| Compound | Space group | System | Theory | Remark | Result |
|---|---|---|---|---|---|
| ZnInON | Pmc21 | electrons | HSE06+SOC | - | 900 K Seebeck coefficient when doped to 1e+18 carriers per cubic centimeter -386 μV/K; 900 K Seebeck coefficient when doped to 1e+19 carriers per cubic centimeter -200 μV/K; 900 K Seebeck coefficient when doped to 1e+20 carriers per cubic centimeter -71 μV/K |
| Bi2 O6 Te1 | Cmce, orthorhombic | n-type conduction | r2SCAN+SOC | - | 900 K Seebeck coefficient when doped to 1e+18 carriers per cubic centimeter -547 μV/K; 900 K Seebeck coefficient when doped to 1e+19 carriers per cubic centimeter -351 μV/K; 900 K Seebeck coefficient when doped to 1e+20 carriers per cubic centimeter -172 μV/K; 900 K Seebeck coefficient when doped to 1e+21 carriers per cubic centimeter -74 μV/K |
| N2 Na1 Ta1 | R-3m, rhombohedral | n-type conduction | r2SCAN+SOC | - | 900 K Seebeck coefficient when doped to 1e+18 carriers per cubic centimeter -724 μV/K; 900 K Seebeck coefficient when doped to 1e+19 carriers per cubic centimeter -526 μV/K; 900 K Seebeck coefficient when doped to 1e+20 carriers per cubic centimeter -331 μV/K; 900 K Seebeck coefficient when doped to 1e+21 carriers per cubic centimeter -156 μV/K |
| Ba2 Bi1 Mg1 Sb1 | Cmc21, orthorhombic | holes | HSE06+SOC | - | 900 K Seebeck coefficient when doped to 1e+18 carriers per cubic centimeter 457 μV/K; 900 K Seebeck coefficient when doped to 1e+19 carriers per cubic centimeter 388 μV/K; 900 K Seebeck coefficient when doped to 1e+20 carriers per cubic centimeter 205 μV/K; 900 K Seebeck coefficient when doped to 1e+21 carriers per cubic centimeter 62 μV/K |
| BaTl2 | P63/mmc | electrons | HSE06+SOC | - | 900 K Seebeck coefficient when doped to 1e+18 carriers per cubic centimeter -37 μV/K; 900 K Seebeck coefficient when doped to 1e+19 carriers per cubic centimeter -39 μV/K; 900 K Seebeck coefficient when doped to 1e+20 carriers per cubic centimeter -50 μV/K; 900 K Seebeck coefficient when doped to 1e+21 carriers per cubic centimeter -83 μV/K |
| C4H5AgN4S2 | P-1 | electrons | r2SCAN+SOC | - | 900 K Seebeck coefficient when doped to 1e+18 carriers per cubic centimeter -738 μV/K; 900 K Seebeck coefficient when doped to 1e+19 carriers per cubic centimeter -539 μV/K; 900 K Seebeck coefficient when doped to 1e+20 carriers per cubic centimeter -340 μV/K; 900 K Seebeck coefficient when doped to 1e+21 carriers per cubic centimeter -134 μV/K |
| Ca1 O6 Sr1 Zr2 | Cmmm, orthorhombic | n-type conduction | HSE06+SOC | - | 900 K Seebeck coefficient when doped to 1e+18 carriers per cubic centimeter -648 μV/K; 900 K Seebeck coefficient when doped to 1e+19 carriers per cubic centimeter -450 μV/K; 900 K Seebeck coefficient when doped to 1e+20 carriers per cubic centimeter -258 μV/K; 900 K Seebeck coefficient when doped to 1e+21 carriers per cubic centimeter -98 μV/K |
| Ba1 Sb2 Zn2 | Pnma, orthorhombic | n-type conduction | r2SCAN+SOC | The undoped crystal's own electrons and holes change the coefficient by 10 μV/K or more up to 10¹⁹ per cm³ at 300 K, up to 10²⁰ at 600 K and up to 10²⁰ at 900 K, and the second set's often at heavier doping and lower temperature too. Those values hang on the overlap, and on giving electrons and holes the same relaxation time. r2SCAN can close a real gap. HSE06 gives these bands a gap of 0.05 eV | 900 K Seebeck coefficient when doped to 1e+18 carriers per cubic centimeter -57 μV/K; 900 K Seebeck coefficient when doped to 1e+19 carriers per cubic centimeter -67 μV/K; 900 K Seebeck coefficient when doped to 1e+20 carriers per cubic centimeter -118 μV/K; 900 K Seebeck coefficient when doped to 1e+21 carriers per cubic centimeter -58 μV/K |
| Cs2 Li1 S4 V1 | Fddd, orthorhombic | holes | HSE06+SOC | - | 900 K Seebeck coefficient when doped to 1e+18 carriers per cubic centimeter 765 μV/K; 900 K Seebeck coefficient when doped to 1e+19 carriers per cubic centimeter 567 μV/K; 900 K Seebeck coefficient when doped to 1e+20 carriers per cubic centimeter 369 μV/K; 900 K Seebeck coefficient when doped to 1e+21 carriers per cubic centimeter 177 μV/K |
| As2Se3 | C2/m | holes | HSE06+SOC | - | 900 K Seebeck coefficient when doped to 1e+18 carriers per cubic centimeter 420 μV/K; 900 K Seebeck coefficient when doped to 1e+19 carriers per cubic centimeter 523 μV/K; 900 K Seebeck coefficient when doped to 1e+20 carriers per cubic centimeter 330 μV/K; 900 K Seebeck coefficient when doped to 1e+21 carriers per cubic centimeter 135 μV/K |
| RbLaF4 | Pnma | electrons | r2SCAN+SOC | The electrons are so heavy that they may hop rather than move in bands, which the calculation assumes | 900 K Seebeck coefficient when doped to 1e+18 carriers per cubic centimeter -939 μV/K; 900 K Seebeck coefficient when doped to 1e+19 carriers per cubic centimeter -741 μV/K; 900 K Seebeck coefficient when doped to 1e+20 carriers per cubic centimeter -542 μV/K; 900 K Seebeck coefficient when doped to 1e+21 carriers per cubic centimeter -344 μV/K |
| Sr3Si2B6O16 | P-1 | holes | r2SCAN+SOC | The holes are so heavy that they may hop rather than move in bands, which the calculation assumes | 900 K Seebeck coefficient when doped to 1e+18 carriers per cubic centimeter 830 μV/K; 900 K Seebeck coefficient when doped to 1e+19 carriers per cubic centimeter 631 μV/K; 900 K Seebeck coefficient when doped to 1e+20 carriers per cubic centimeter 433 μV/K; 900 K Seebeck coefficient when doped to 1e+21 carriers per cubic centimeter 232 μV/K |
| La2O2(O2) | C2/m | electrons | r2SCAN+SOC | - | 900 K Seebeck coefficient when doped to 1e+18 carriers per cubic centimeter -729 μV/K; 900 K Seebeck coefficient when doped to 1e+19 carriers per cubic centimeter -531 μV/K; 900 K Seebeck coefficient when doped to 1e+20 carriers per cubic centimeter -334 μV/K; 900 K Seebeck coefficient when doped to 1e+21 carriers per cubic centimeter -152 μV/K |
| MgCdTe2 | I-42d | electrons | r2SCAN+SOC | - | 900 K Seebeck coefficient when doped to 1e+18 carriers per cubic centimeter -410 μV/K; 900 K Seebeck coefficient when doped to 1e+19 carriers per cubic centimeter -221 μV/K; 900 K Seebeck coefficient when doped to 1e+20 carriers per cubic centimeter -85 μV/K |
| wurtzite magnesium telluride | - | holes | HSE06+SOC | - | 900 K Seebeck coefficient when doped to 1e+18 carriers per cubic centimeter 690 μV/K; 900 K Seebeck coefficient when doped to 1e+19 carriers per cubic centimeter 492 μV/K; 900 K Seebeck coefficient when doped to 1e+20 carriers per cubic centimeter 296 μV/K; 900 K Seebeck coefficient when doped to 1e+21 carriers per cubic centimeter 122 μV/K |
| Ag1 Sc1 Te2 | P-3m1, trigonal | holes | HSE06+SOC | - | 900 K Seebeck coefficient when doped to 1e+18 carriers per cubic centimeter 157 μV/K; 900 K Seebeck coefficient when doped to 1e+19 carriers per cubic centimeter 249 μV/K; 900 K Seebeck coefficient when doped to 1e+20 carriers per cubic centimeter 138 μV/K |
| plumboselite (Pb3O2(SeO3)) | Cmc21 | holes | HSE06+SOC | - | 900 K Seebeck coefficient when doped to 1e+18 carriers per cubic centimeter 745 μV/K; 900 K Seebeck coefficient when doped to 1e+19 carriers per cubic centimeter 546 μV/K; 900 K Seebeck coefficient when doped to 1e+20 carriers per cubic centimeter 349 μV/K; 900 K Seebeck coefficient when doped to 1e+21 carriers per cubic centimeter 158 μV/K |
| As1 Ba2 Bi1 Ca2 O1 | I4mm, tetragonal | holes | r2SCAN+SOC | The undoped crystal's own electrons and holes change the coefficient by 10 μV/K or more up to 10¹⁹ per cm³ at 600 K and up to 10¹⁹ at 900 K, and the second set's often at heavier doping and lower temperature too. Those values hang on the gap, and on giving electrons and holes the same relaxation time. r2SCAN usually makes a gap too narrow. HSE06 gives these bands a gap of 0.39 eV | 900 K Seebeck coefficient when doped to 1e+18 carriers per cubic centimeter 11 μV/K; 900 K Seebeck coefficient when doped to 1e+19 carriers per cubic centimeter 145 μV/K; 900 K Seebeck coefficient when doped to 1e+20 carriers per cubic centimeter 139 μV/K |
| Ag1 O4 V1 Zn1 | I-4, tetragonal | holes | r2SCAN+SOC | The holes are so heavy that they may hop rather than move in bands, which the calculation assumes | 900 K Seebeck coefficient when doped to 1e+18 carriers per cubic centimeter 885 μV/K; 900 K Seebeck coefficient when doped to 1e+19 carriers per cubic centimeter 687 μV/K; 900 K Seebeck coefficient when doped to 1e+20 carriers per cubic centimeter 488 μV/K; 900 K Seebeck coefficient when doped to 1e+21 carriers per cubic centimeter 288 μV/K |
| Ho2Mo2C3 | C2/m | electrons | r2SCAN+SOC | The undoped crystal's own electrons and holes change the coefficient by 10 μV/K or more up to 10²¹ per cm³ at 300 K, up to 10²¹ at 600 K and up to 10²¹ at 900 K, and the second set's often at heavier doping and lower temperature too. Those values hang on the overlap, and on giving electrons and holes the same relaxation time. r2SCAN can close a real gap | 900 K Seebeck coefficient when doped to 1e+18 carriers per cubic centimeter -15 μV/K; 900 K Seebeck coefficient when doped to 1e+19 carriers per cubic centimeter -15 μV/K; 900 K Seebeck coefficient when doped to 1e+20 carriers per cubic centimeter -16 μV/K; 900 K Seebeck coefficient when doped to 1e+21 carriers per cubic centimeter -18 μV/K |
| Co1 In1 O6 Te1 | P312, trigonal | n-type conduction | r2SCAN+U+SOC | - | 900 K Seebeck coefficient when doped to 1e+18 carriers per cubic centimeter -502 μV/K; 900 K Seebeck coefficient when doped to 1e+19 carriers per cubic centimeter -307 μV/K; 900 K Seebeck coefficient when doped to 1e+20 carriers per cubic centimeter -138 μV/K; 900 K Seebeck coefficient when doped to 1e+21 carriers per cubic centimeter -81 μV/K |
| Al1 Bi1 Cu2 Se4 | I-42m, tetragonal | n-type conduction | r2SCAN+SOC | The undoped crystal's own electrons and holes change the coefficient by 10 μV/K or more up to 10¹⁹ per cm³ at 300 K, up to 10²⁰ at 600 K and up to 10²⁰ at 900 K, and the second set's often at heavier doping and lower temperature too. Those values, of which some even have their sign reversed, hang on the gap, and on giving electrons and holes the same relaxation time. r2SCAN usually makes a gap too narrow. HSE06 gives these bands a gap of 0.38 eV | 900 K Seebeck coefficient when doped to 1e+18 carriers per cubic centimeter 23 μV/K; 900 K Seebeck coefficient when doped to 1e+19 carriers per cubic centimeter 13 μV/K; 900 K Seebeck coefficient when doped to 1e+20 carriers per cubic centimeter -71 μV/K; 900 K Seebeck coefficient when doped to 1e+21 carriers per cubic centimeter -85 μV/K |
| ordered MgTe0.5Se0.5 | I-42d, tetragonal | n-type conduction | HSE06+SOC | - | 900 K Seebeck coefficient when doped to 1e+18 carriers per cubic centimeter -444 μV/K; 900 K Seebeck coefficient when doped to 1e+19 carriers per cubic centimeter -255 μV/K; 900 K Seebeck coefficient when doped to 1e+20 carriers per cubic centimeter -131 μV/K |
| Ba2 Hf2 O7 Sr1 | I4/mmm, tetragonal | n-type conduction | r2SCAN+SOC | - | 900 K Seebeck coefficient when doped to 1e+18 carriers per cubic centimeter -713 μV/K; 900 K Seebeck coefficient when doped to 1e+19 carriers per cubic centimeter -514 μV/K; 900 K Seebeck coefficient when doped to 1e+20 carriers per cubic centimeter -317 μV/K; 900 K Seebeck coefficient when doped to 1e+21 carriers per cubic centimeter -122 μV/K |